- wolfram (W) (Pm3̄n), S interstitial (Sᵢ), most favorable position, S 5-fold coordinated by W: r²SCAN shortest S-W distance 2.21 Å, distance of S from the nearest ideal W site 1.79 Å